Relaxed structures from a DFT study of CH3O adsorbed on Ru(10-15) precovered with 1.8 acac per nm²

They can include metastable forms and reference structures, such as a clean host or a free molecule. Learned potentials proposed many of the starting structures, and made any amorphous part.

A slab (C16H24O7Ru100), relaxed in rev-vdW-DF2 with the first 50 atoms held:
147
Lattice="14.2115 0 0 -6.4626 11.9131 0 0 0 25" pbc="T T F"
Ru 7.378 0.919 6
Ru 6.086 3.301 6
Ru 4.793 5.684 6
Ru 3.501 8.067 6
Ru 2.208 10.449 6
Ru 0.273 0.148 6.134
Ru -1.02 2.53 6.134
Ru -2.312 4.913 6.134
Ru -3.605 7.296 6.134
Ru -4.897 9.678 6.134
Ru 4.793 1.058 6.803
Ru 3.501 3.441 6.803
Ru 2.208 5.824 6.803
Ru 0.916 8.206 6.803
Ru -0.377 10.589 6.803
Ru 11.899 0.287 6.937
Ru 10.607 2.67 6.937
Ru 9.314 5.053 6.937
Ru 8.022 7.435 6.937
Ru 6.729 9.818 6.937
Ru 2.208 1.198 7.607
Ru 0.916 3.581 7.607
Ru -0.377 5.963 7.607
Ru -1.669 8.346 7.607
Ru -2.962 10.729 7.607
Ru 9.314 0.427 7.741
Ru 8.022 2.81 7.741
Ru 6.729 5.192 7.741
Ru 5.437 7.575 7.741
Ru 4.144 9.957 7.741
Ru -0.377 1.338 8.411
Ru -1.669 3.72 8.411
Ru -2.962 6.103 8.411
Ru -4.254 8.485 8.411
Ru -5.547 10.868 8.411
Ru 6.729 0.567 8.544
Ru 5.437 2.949 8.544
Ru 4.144 5.332 8.544
Ru 2.852 7.714 8.544
Ru 1.559 10.097 8.544
Ru 11.25 1.477 9.214
Ru 9.957 3.86 9.214
Ru 8.665 6.242 9.214
Ru 7.372 8.625 9.214
Ru 6.08 11.008 9.214
Ru 4.144 0.706 9.348
Ru 2.852 3.089 9.348
Ru 1.559 5.471 9.348
Ru 0.267 7.854 9.348
Ru -1.026 10.237 9.348
Ru 8.668 1.623 10.016
Ru 7.38 4.009 10.011
Ru 6.085 6.386 10.008
Ru 4.794 8.775 10.024
Ru 3.512 11.154 10.02
Ru 1.575 0.849 10.127
Ru 0.276 3.232 10.116
Ru -1.02 5.616 10.125
Ru -2.303 8.003 10.133
Ru -3.597 10.385 10.132
Ru 6.082 1.746 10.786
Ru 4.781 4.153 10.791
Ru 3.497 6.523 10.779
Ru 2.195 8.908 10.787
Ru 0.912 11.29 10.774
Ru 13.188 0.986 10.938
Ru 11.889 3.372 10.936
Ru 9.304 8.128 10.941
Ru 8.01 10.514 10.943
Ru 10.578 5.738 10.961
Ru 3.485 1.889 11.621
Ru 0.895 6.632 11.608
Ru -0.393 9.04 11.638
Ru 10.58 1.12 11.717
Ru 9.29 3.499 11.708
Ru 2.204 4.294 11.666
Ru 8.003 5.877 11.736
Ru 6.686 8.258 11.725
Ru 5.418 10.651 11.735
Ru -1.669 11.421 11.661
Ru 0.944 2.023 12.312
Ru -0.404 4.427 12.318
Ru -1.704 6.737 12.32
Ru -4.303 11.588 12.321
Ru 6.718 3.649 12.443
Ru -2.989 9.136 12.367
Ru 2.836 10.787 12.449
Ru 7.936 1.243 12.481
Ru 5.358 5.993 12.485
Ru 4.086 8.396 12.466
Ru 12.617 2.239 13.122
Ru 11.312 4.516 13.143
Ru 10.002 7.008 13.143
Ru 8.689 9.378 13.134
Ru 7.413 11.763 13.144
Ru 5.492 1.427 13.28
Ru 4.182 3.841 13.285
Ru 2.935 6.184 13.333
Ru 1.532 8.586 13.286
Ru 0.309 10.979 13.292
O -3.244 8.443 14.449
H 9.686 1.429 14.791
O 4.758 2.585 14.822
H 0.378 5.105 14.789
O 8.864 6.526 14.802
C -4.212 9.315 14.903
H -2.912 11.046 14.939
C 11.503 2.566 15.019
O 10.95 3.808 14.955
H 1.818 1.306 15.127
H 6.224 6.748 15.069
O 13.609 0.199 15.165
O 0.781 10.71 15.202
C -0.34 1.483 15.301
C -1.284 2.552 15.283
O 2.478 6.608 15.278
C 1.212 7.008 15.312
C 8.199 7.526 15.275
C 8.682 8.865 15.305
C 1.527 9.57 15.274
H 11.089 0.494 15.415
C 10.576 1.464 15.441
H -0.837 6.266 15.421
C 0.759 8.348 15.362
H -0.327 8.476 15.412
H 3.475 10.491 15.374
H -0.858 3.529 15.511
C 0.2 5.917 15.519
H 1.267 2.924 15.636
H 6.477 3.509 15.604
C -3.624 10.517 15.593
C 1.069 1.848 15.72
C 5.557 3.002 15.941
C 6.859 7.193 15.86
H 3.435 8.783 15.915
H 8.081 9.592 15.857
C 2.885 9.733 15.909
H -4.414 11.204 15.914
H 6.351 8.071 16.276
H 10.236 1.664 16.473
H 5.825 2.113 16.532
H 0.349 5.499 16.53
H -3.068 10.173 16.484
H 4.961 3.694 16.557
H 6.986 6.425 16.638
H 1.193 1.551 16.776
H 2.75 10.078 16.951

A slab (C16H24O7Ru100), relaxed in rev-vdW-DF2 with the first 50 atoms held:
147
Lattice="14.2115 0 0 -6.4626 11.9131 0 0 0 25" pbc="T T F"
Ru 7.378 0.919 6
Ru 6.086 3.301 6
Ru 4.793 5.684 6
Ru 3.501 8.067 6
Ru 2.208 10.449 6
Ru 0.273 0.148 6.134
Ru -1.02 2.53 6.134
Ru -2.312 4.913 6.134
Ru -3.605 7.296 6.134
Ru -4.897 9.678 6.134
Ru 4.793 1.058 6.803
Ru 3.501 3.441 6.803
Ru 2.208 5.824 6.803
Ru 0.916 8.206 6.803
Ru -0.377 10.589 6.803
Ru 11.899 0.287 6.937
Ru 10.607 2.67 6.937
Ru 9.314 5.053 6.937
Ru 8.022 7.435 6.937
Ru 6.729 9.818 6.937
Ru 2.208 1.198 7.607
Ru 0.916 3.581 7.607
Ru -0.377 5.963 7.607
Ru -1.669 8.346 7.607
Ru -2.962 10.729 7.607
Ru 9.314 0.427 7.741
Ru 8.022 2.81 7.741
Ru 6.729 5.192 7.741
Ru 5.437 7.575 7.741
Ru 4.144 9.957 7.741
Ru -0.377 1.338 8.411
Ru -1.669 3.72 8.411
Ru -2.962 6.103 8.411
Ru -4.254 8.485 8.411
Ru -5.547 10.868 8.411
Ru 6.729 0.567 8.544
Ru 5.437 2.949 8.544
Ru 4.144 5.332 8.544
Ru 2.852 7.714 8.544
Ru 1.559 10.097 8.544
Ru 11.25 1.477 9.214
Ru 9.957 3.86 9.214
Ru 8.665 6.242 9.214
Ru 7.372 8.625 9.214
Ru 6.08 11.008 9.214
Ru 4.144 0.706 9.348
Ru 2.852 3.089 9.348
Ru 1.559 5.471 9.348
Ru 0.267 7.854 9.348
Ru -1.026 10.237 9.348
Ru 8.669 1.621 10.024
Ru 7.384 4.01 10.017
Ru 6.085 6.383 10.011
Ru 4.794 8.77 10.023
Ru 3.512 11.155 10.024
Ru 1.571 0.853 10.124
Ru 0.281 3.235 10.115
Ru -1.02 5.611 10.118
Ru -2.306 8.006 10.128
Ru -3.597 10.386 10.13
Ru 6.082 1.746 10.787
Ru 4.782 4.152 10.79
Ru 3.496 6.52 10.781
Ru 2.193 8.908 10.782
Ru 0.91 11.289 10.772
Ru 11.894 3.358 10.944
Ru 9.302 8.13 10.947
Ru 8.013 10.515 10.944
Ru 13.174 0.988 10.953
Ru 10.586 5.74 10.957
Ru 3.481 1.886 11.62
Ru 0.893 6.631 11.607
Ru -0.391 9.044 11.635
Ru 10.581 1.113 11.723
Ru 9.291 3.493 11.717
Ru 2.203 4.296 11.674
Ru 8.005 5.878 11.741
Ru 6.691 8.25 11.726
Ru 5.41 10.641 11.731
Ru -1.666 11.422 11.664
Ru 0.902 2.033 12.321
Ru -0.399 4.4 12.324
Ru -1.688 6.739 12.308
Ru -4.306 11.601 12.321
Ru 6.718 3.647 12.447
Ru -2.99 9.137 12.363
Ru 7.93 1.222 12.495
Ru 5.352 5.991 12.491
Ru 4.068 8.386 12.473
Ru 2.824 10.787 12.459
Ru 12.618 2.209 13.148
Ru 11.309 4.561 13.104
Ru 10.031 6.992 13.149
Ru 8.681 9.384 13.148
Ru 7.423 11.754 13.114
Ru 5.487 1.434 13.282
Ru 4.176 3.813 13.275
Ru 2.924 6.207 13.334
Ru 1.553 8.581 13.274
Ru 0.295 10.97 13.318
O -3.203 8.493 14.434
O 12.936 0.804 14.808
O 4.763 2.588 14.835
O 11.508 3.228 14.767
O 8.985 6.515 14.879
C -4.184 9.354 14.88
H -2.886 11.083 14.862
H 0.164 4.826 14.986
H 8.796 3.274 15.074
H 6.311 6.766 15.086
C 0.56 8.097 15.237
H -0.529 8.219 15.235
O 0.527 10.479 15.211
O 2.262 6.364 15.273
C 8.293 7.512 15.325
C 8.742 8.861 15.33
C 1.31 9.351 15.26
C 1.019 6.763 15.364
C -3.623 10.6 15.523
C 10.726 2.621 15.612
H -1.014 6.028 15.623
H 5.746 10.303 15.594
C 12.077 0.508 15.742
H 6.389 3.622 15.659
C 0.026 5.681 15.675
H 3.137 10.386 15.661
H -4.417 11.324 15.756
C 6.955 7.154 15.9
H 8.139 9.566 15.904
C 5.518 3.022 15.971
C 9.46 3.326 15.961
H 3.209 8.627 16.009
C 11.029 1.351 16.129
H 9.641 4.397 16.139
C 2.579 9.525 16.056
H 6.451 8.005 16.375
C 5.804 11.08 16.378
H 5.863 2.136 16.529
H -3.102 10.321 16.457
H 4.864 3.633 16.613
H 7.077 6.337 16.628
H 0.234 5.306 16.692
H 8.95 2.867 16.817
H 6.811 11.03 16.822
H 10.348 0.962 16.886
H 2.32 9.729 17.112
H 5.059 10.877 17.155

A slab (C16H24O7Ru100), relaxed in rev-vdW-DF2 with the first 50 atoms held:
147
Lattice="14.2115 0 0 -6.4626 11.9131 0 0 0 25" pbc="T T F"
Ru 7.378 0.919 6
Ru 6.086 3.301 6
Ru 4.793 5.684 6
Ru 3.501 8.067 6
Ru 2.208 10.449 6
Ru 0.273 0.148 6.134
Ru -1.02 2.53 6.134
Ru -2.312 4.913 6.134
Ru -3.605 7.296 6.134
Ru -4.897 9.678 6.134
Ru 4.793 1.058 6.803
Ru 3.501 3.441 6.803
Ru 2.208 5.824 6.803
Ru 0.916 8.206 6.803
Ru -0.377 10.589 6.803
Ru 11.899 0.287 6.937
Ru 10.607 2.67 6.937
Ru 9.314 5.053 6.937
Ru 8.022 7.435 6.937
Ru 6.729 9.818 6.937
Ru 2.208 1.198 7.607
Ru 0.916 3.581 7.607
Ru -0.377 5.963 7.607
Ru -1.669 8.346 7.607
Ru -2.962 10.729 7.607
Ru 9.314 0.427 7.741
Ru 8.022 2.81 7.741
Ru 6.729 5.192 7.741
Ru 5.437 7.575 7.741
Ru 4.144 9.957 7.741
Ru -0.377 1.338 8.411
Ru -1.669 3.72 8.411
Ru -2.962 6.103 8.411
Ru -4.254 8.485 8.411
Ru -5.547 10.868 8.411
Ru 6.729 0.567 8.544
Ru 5.437 2.949 8.544
Ru 4.144 5.332 8.544
Ru 2.852 7.714 8.544
Ru 1.559 10.097 8.544
Ru 11.25 1.477 9.214
Ru 9.957 3.86 9.214
Ru 8.665 6.242 9.214
Ru 7.372 8.625 9.214
Ru 6.08 11.008 9.214
Ru 4.144 0.706 9.348
Ru 2.852 3.089 9.348
Ru 1.559 5.471 9.348
Ru 0.267 7.854 9.348
Ru -1.026 10.237 9.348
Ru 8.669 1.623 10.021
Ru 7.388 4.007 10.023
Ru 6.083 6.385 10.023
Ru 4.798 8.774 10.02
Ru 3.5 11.149 10.007
Ru 1.572 0.858 10.129
Ru 0.282 3.236 10.133
Ru -1.015 5.617 10.122
Ru -2.303 8.002 10.114
Ru -3.605 10.375 10.118
Ru 6.069 1.76 10.782
Ru 4.787 4.141 10.773
Ru 3.497 6.512 10.792
Ru 2.198 8.916 10.792
Ru 0.912 11.286 10.781
Ru 13.18 0.982 10.945
Ru 11.891 3.367 10.943
Ru 9.309 8.123 10.944
Ru 10.588 5.753 10.952
Ru 8.003 10.503 10.953
Ru 3.486 1.894 11.632
Ru 0.89 6.65 11.619
Ru -1.695 11.395 11.605
Ru 10.569 1.104 11.723
Ru 9.286 3.492 11.732
Ru 2.208 4.278 11.672
Ru 7.996 5.878 11.72
Ru 6.706 8.258 11.715
Ru -0.38 9.056 11.68
Ru 5.417 10.643 11.74
Ru -0.431 4.452 12.323
Ru -1.686 6.795 12.321
Ru -2.987 9.163 12.325
Ru -4.272 11.502 12.308
Ru 0.885 1.983 12.367
Ru 7.944 1.245 12.471
Ru 6.703 3.635 12.459
Ru 5.355 5.99 12.495
Ru 4.133 8.409 12.45
Ru 2.786 10.768 12.486
Ru 12.555 2.233 13.149
Ru 11.299 4.604 13.114
Ru 10.029 6.97 13.148
Ru 8.721 9.325 13.104
Ru 7.441 11.748 13.143
Ru 5.426 1.431 13.275
Ru 4.165 3.842 13.319
Ru 2.912 6.166 13.289
Ru 1.58 8.63 13.283
Ru 0.348 10.955 13.328
O 0.656 1.311 14.439
O 10.333 5.561 14.807
O 2.083 7.327 14.778
O 8.883 7.973 14.756
C -0.33 2.167 14.885
H 0.975 3.882 14.903
O 6.373 11.247 14.853
H 6.147 7.982 15.033
H -2.429 9.57 14.974
H 3.681 11.56 15.076
C 4.406 0.929 15.221
H 3.317 1.044 15.214
O 4.361 3.311 15.204
H 0.206 6.48 15.181
C 12.147 0.321 15.319
C 12.59 1.673 15.322
C 5.15 2.187 15.254
O -0.341 11.124 15.26
C -1.588 11.512 15.352
H 9.58 3.131 15.555
C 0.231 3.396 15.554
C 8.088 7.354 15.581
H -3.614 10.76 15.617
H 6.964 3.232 15.683
C 9.455 5.249 15.719
C 1.088 6.879 15.71
C -2.571 10.422 15.666
H -0.564 4.116 15.792
H 11.989 2.373 15.904
C 6.813 8.046 15.92
C 4.353 11.869 15.903
H 7.046 1.471 16.021
C 6.409 2.365 16.066
C 8.392 6.081 16.092
H 6.981 9.12 16.092
C 9.639 3.903 16.344
H 1.528 6.094 16.345
H 0.786 7.735 16.335
H 10.347 0.785 16.448
H 0.743 3.098 16.488
H 4.464 10.995 16.562
H -2.356 10.047 16.681
H 10.646 3.846 16.788
H 7.701 5.68 16.832
H 6.303 7.586 16.775
H 6.135 2.56 17.121
H 8.894 3.695 17.12
